Fe3S [I-4], (100) surface, ending in Fe over S, Fe, Fe and Fe by DFT-r2SCAN -> mean tensile surface stress (τ_11 + τ_22)/2 0.5 N/m
CuInTe2 [I-42d], interstitial H, in the growth that favours it most by r2SCAN+rVV10 with HSE06 band edges -> defect formation energy at the valence band maximum (q = +1) 1.47 eV, defect formation energy at the valence band maximum (q = -1) 2.52 eV
Ga₂TeSe₄ [I4/m, No. 87], vacant Te site, in the growth regime where the defect forms most readily by r2SCAN+rVV10 with HSE06 band edges -> defect formation energy at the valence band maximum (q = -2) 2.83 eV
(100) Y₆In₂C surface [Fm3̄m, No. 225], top layer Y₂In₂, then Y₄C by DFT-r2SCAN -> electron work function 3.06 eV
CaAl₂O₄ [P2₁/m, No. 11], self-trapped hole (STH) by DFT-r2SCAN -> polaron self-trapping energy 0.69 eV, energy level above the valence band maximum 2.30 eV, energy cost of the lattice distortion 1.61 eV, hopping barrier 0.09 eV
beta-Ga₂O₃, F–Zn complex (F_O–Zn_Ga) by PBE0 -> association energy ((F_O-Zn_Ga) (q = +1) from F_O (q = +1) + Zn_Ga (q = 0), isolated defects minus complex) 0.43 eV, association energy ((F_O-Zn_Ga) (q = 0) from F_O (q = +1) + Zn_Ga (q = -1), isolated defects minus complex) 0.87 eV
BN [F-43m], Be on B's site next to Be on B's site by DFT-HSE06 (remark: a level of Be_B–Be_B(0) may be missing; another spin is within 0.1 eV) -> total magnetisation (charge state 0) 0 μB
(105) Ag₃Ga₂AlSe₆ surface [I4̄, No. 82], top layer Ag, then Se, Ag, GaSe, Se, GaSe, Ag, Se, Ag and AlSe, from the bulk band edges by DFT-HSE06 -> ionization potential (IP) 6.05 eV